First-principles data

formula & space group & case & theory & remark & result \\
\hline
MoH((CH3)3CN)2Cl adsorbed on Mo(110) & - & - & optB88-vdW//rev-vdW-DF2 & the same calculation in rev-vdW-DF2 missed its lab check; a ligand is bound by another atom than usual & E$_{form}$ (ref. Mo(s), CH$_4$(g), NH$_3$(g), HCl(g), H$_2$(g)) 0.51 eV \\
adsorbed CHNH$_2$ on the Ru/Si-terminated (110) surface of CsCl-type RuSi & - & - & rev-vdW-DF2 & this method missed its lab check & ΔE$_{form}$ with CH$_4$, NH$_3$ and H$_2$ gases as the energy reference 1.19 eV \\
(N$_2$)_i in amorphous In–Ga–Zn–O (In:Ga:Zn = 5:1:6) & - & at a site beside a void where it rests at charge 0 as an N2 molecule, with N bonded to Zn at 2.42 Å, and N bonded to Zn at 2.31 Å, Fermi level at the conduction band minimum, against N2 gas & DD-PBE0 & a learned potential made the glass; not checked against measurements; without dispersion; one site in one model & defect formation energy, q = 0 1.59 eV \\
CH$_3$CCHC on Ru(10-11) & - & - & RPBE//rev-vdW-DF2 & the same calculation in rev-vdW-DF2 missed its lab check & ΔE$_f$ [CH$_4$(g)/H$_2$(g) reference] 4.08 eV \\
near-interfacial V_O in an amorphous Al$_2$O$_3$/SiO$_2$ bilayer, both layers amorphous & - & 4.1 Å from interface 2 on the amorphous Al$_2$O$_3$ side, bonded to 3 Al atoms, E$_F$ at the valence-band top of amorphous Al$_2$O$_3$, relative to molecular O$_2$ & hybrid DFT (HSE06) & one site in one model; not checked against measurements & formation energy (q = 0) 6.25 eV \\
self-trapped holes (a peroxide at charge +2) in amorphous InGaZnO4 of low density (5.24 g/cm³) & - & on atoms within a few Å of an O site at the top of the valence band, originally bonded to In at 2.06 Å, In at 2.08 Å, In at 2.09 Å, Fermi level at the conduction band minimum, against the perfect film & DD-PBE0 & a learned potential made the glass; not checked against measurements, and a related check on crystals missed; one site in one model; includes a lasting rearrangement of the glass & defect formation energy, q = +2 4.34 eV \\
CCHCHCCHC on Ir(111) & - & - & optB88-vdW//rev-vdW-DF2 & the same calculation in rev-vdW-DF2 missed its lab check & ΔE$_f$ [CH$_4$(g)/H$_2$(g) reference] 6.01 eV \\
interstitial oxygen in amorphous indium gallium zinc oxide (In:Ga:Zn = 2:1:1) & - & at a site where it rests at charge 0 as a peroxide ion, with O bonded to In at 2.25 Å, In at 2.38 Å, In at 2.43 Å, and O bonded to In at 2.27 Å, Ga at 2.34 Å, In at 2.47 Å, Fermi level at the conduction band minimum, against ½O2 & HISS & a learned potential made the glass; not checked against measurements, and a related check on crystals missed; a single hole may be bound too weakly; one site in one model; includes a lasting rearrangement of the glass & defect formation energy, q = -1 -0.14 eV \\
interstitial H near the interface of amorphous HfO2 on amorphous In2O3 & - & 6.8 Å into the amorphous In2O3 from interface 2, bonded to 1 O at charge +1, bonded to 2 In at charge -1, Fermi level at the VBM of amorphous In2O3, against H2 molecules & DFT (r2SCAN) & one site in one model; not converged with the cell's size; not checked against measurements & formation energy (q = 0) 2.43 eV \\
N on O's site in amorphous In-Ga-Zn oxide (In:Ga:Zn = 1:2:1) & - & at an O site originally bonded to Ga at 1.86 Å, In at 2.06 Å, In at 2.16 Å, Fermi level at the conduction band minimum, against ½N2 and ½O2 & DFT (r2SCAN) & a learned potential made the glass; not checked against measurements, and a related check on crystals missed; a single hole may be bound too weakly; one site in one model; may include the glass's own relaxation & defect formation energy, q = 0 4.58 eV \\
CCHCHC adsorbed on Co(0001) & - & - & RPBE//rev-vdW-DF2 & the same calculation in rev-vdW-DF2 missed its lab check & ΔE$_f$ [CH$_4$(g)/H$_2$(g) reference] 6.21 eV \\
F_O defect in a-In-Ga-O (In/Ga = 2/1) & - & O site with bond lengths of 1.92, 1.93 Å (O–Ga) and 2.12, 2.17 Å (O–In) before defect formation, ε$_F$ at the CBM, μ = ½E(F$_2$) and ½E(O$_2$) & HSE06 (relaxed in HSE06) & a learned potential made the glass; not checked against measurements; one site in one model & defect formation energy, q = +1 -0.72 eV \\
W(CH3NCH2)(N(CH3)2) adsorbed on Si-terminated tetragonal WSi2(112) & - & - & RPBE//rev-vdW-DF2 & the same calculation in rev-vdW-DF2 missed its lab check & formation energy (reference phases: W(s), CH$_4$(g), NH$_3$(g), H$_2$(g)) 4.21 eV \\
substitutional N at the O site in a-InGaZnO with In:Ga:Zn = 1:1:2 & - & O site with bonds to Ga (1.84, 1.88 Å) and Zn (1.97 Å) before defect formation, ε$_F$ at the CBM, μ = ½E(N$_2$) and ½E(O$_2$) & DFT (r2SCAN) & a learned potential made the glass; not checked against measurements, and a related check on crystals missed; a single hole may be bound too weakly; one site in one model & defect formation energy, q = 0 4.15 eV \\
CCHCHCHC/IrAl(110) with mixed Al/Ir termination & - & - & optB88-vdW//rev-vdW-DF2 & the same calculation in rev-vdW-DF2 missed its lab check & ΔE$_f$ [CH$_4$(g)/H$_2$(g) reference] 5.76 eV \\
Cl on O's site in amorphous In-Ga-Zn oxide (In:Ga:Zn = 4:2:3) & - & at an O site originally bonded to In at 2.05 Å, In at 2.10 Å, In at 2.11 Å, Fermi level at the conduction band minimum, against ½Cl2 and ½O2 & HSE06 (relaxed in HSE06) & a learned potential made the glass; not checked against measurements; one site in one model & defect formation energy, q = +1 1.78 eV \\
cyclo[CCCH2CH2CCCH2CH] adsorbed on Rh(211) & - & - & RPBE//rev-vdW-DF2 & the same calculation in rev-vdW-DF2 missed its lab check & ΔE$_f$ [CH$_4$(g)/H$_2$(g) reference] 10.30 eV \\
interstitial hydrogen in amorphous indium gallium zinc oxide (In:Ga:Zn = 4:1:1) & - & mean across sites, E$_F$ at CBM, reservoir ½H$_2$ & DD-PBE0 & a learned potential made the glass; not checked against measurements; some of its traps are shallow in r2SCAN, and may ionise in a larger cell & defect formation energy, q = -1 0.49 eV \\
substitutional Cl at the O site in a-InGaZnO with In:Ga:Zn = 1:3:6 & - & fourfold O site in the pristine host with Ga at 1.84 Å and Zn at 1.99, 2.01 and 2.07 Å, E$_F$ = E$_C$, ½Cl$_2$ and ½O$_2$ as references & DFT (r2SCAN) & a learned potential made the glass; not checked against measurements; one site in one model & defect formation energy, q = +1 1.50 eV \\
(N$_2$)_i in amorphous In–Ga–Zn–O (In:Ga:Zn = 2:1:2) & - & at a site next to a void, relaxing in charge state 0 to molecular N$_2$ with one N not bonded to any metal and the other bonded to Zn at 2.41 Å, Fermi level at the CBM, relative to N$_2$ gas & DD-PBE0 & a learned potential made the glass; not checked against measurements; without dispersion; one site in one model & defect formation energy, q = 0 1.46 eV \\
CH$_2$CHCC on Cu(111) & - & - & r²SCAN+rVV10//rev-vdW-DF2 & the same calculation in rev-vdW-DF2 missed its lab check & ΔE$_f$ [CH$_4$(g)/H$_2$(g) reference] 6.50 eV \\
MoCl$_2$(ads) on hex. MoSi$_2$(10-11) (Si-term.) & - & - & RPBE//rev-vdW-DF2 & the same calculation in rev-vdW-DF2 missed its lab check; a bond is so stretched that an adsorbate may be little more than its pieces; some starts fell apart, so it may be short-lived & formation energy E$_f$ with respect to solid molybdenum and gaseous HCl and H$_2$ -1.45 eV \\
CH$_3$CH(CH$_3$)NCHCHNC(CH)CH$_3$/NiAl(110) with mixed Al/Ni termination & - & - & rev-vdW-DF2 & this method missed its lab check & ΔE$_{form}$ with CH$_4$, NH$_3$ and H$_2$ gases as the energy reference 7.42 eV \\
CH3NCH adsorbed on Si-terminated NiSi2(111) & - & - & optB88-vdW//rev-vdW-DF2 & the same calculation in rev-vdW-DF2 missed its lab check & ΔE$_{form}$ with CH$_4$, NH$_3$ and H$_2$ gases as the energy reference 2.29 eV \\
interstitially incorporated H close to where an amorphous HfO$_2$ film meets a single layer of WS$_2$ & - & 0.4 Å into the monolayer WS2 from interface 2, bonded to 1 O at charge +1, bonded to 1 Hf at charge -1, Fermi level at the VBM of monolayer WS2, against H2 molecules & HISS & one site in one model; not checked against measurements & formation energy (q = +1) -2.52 eV; formation energy (q = 0) 2.00 eV; formation energy (q = -1) 3.05 eV \\
CH2CHCHC adsorbed on Al/Rh-terminated RhAl(110) & - & - & optB88-vdW//rev-vdW-DF2 & the same calculation in rev-vdW-DF2 missed its lab check & ΔE$_f$ [CH$_4$(g)/H$_2$(g) reference] 4.82 eV \\
CH3N(CH3)CH2CHN(CH)CH3 adsorbed on Al/Co-terminated CoAl(110) & - & - & optB88-vdW//rev-vdW-DF2 & the same calculation in rev-vdW-DF2 missed its lab check & ΔE$_{form}$ with CH$_4$, NH$_3$ and H$_2$ gases as the energy reference 5.03 eV \\
SiFI2 adsorbed on Ni/Si-terminated NiSi(111) & - & - & r²SCAN+rVV10//rev-vdW-DF2 & the same calculation in rev-vdW-DF2 missed its lab check & E$_{form}$ using HF, SiH$_4$, HI and H$_2$ gases as references -4.22 eV \\
AlH(N(CH$_3$)$_3$) adsorbed on Al-terminated Al$_3$Ti(110) & - & - & r²SCAN+rVV10//rev-vdW-DF2 & the same calculation in rev-vdW-DF2 missed its lab check & formation energy (reference phases: Al(s), CH$_4$(g), NH$_3$(g), H$_2$(g)) 1.64 eV \\
cubic hafnium monocarbide & Fm-3m & neutral Va$_{\mathrm{C}}$, rich limits from the elemental reference phases or the onset of spontaneous vacancy formation, neglecting secondary compound phases & DFT (r2SCAN) & not checked against measurements & formation energy under Hf-rich conditions 0.00 eV; formation energy under C-rich conditions 1.44 eV \\
SiCl/CoSi$_2$(110) with mixed Co/Si termination & - & - & r²SCAN+rVV10//rev-vdW-DF2 & the same calculation in rev-vdW-DF2 missed its lab check & ΔE$_{form}$ with SiH$_4$, HCl and H$_2$ gases as the energy reference -1.98 eV \\
CH$_3$O* on Si-terminated C54-TiSi$_2$(111) & - & - & optB88-vdW//rev-vdW-DF2 & the same calculation in rev-vdW-DF2 missed its lab check & ΔE$_{form}$ with CH$_4$, H$_2$O and H$_2$ gases as the energy reference 0.04 eV \\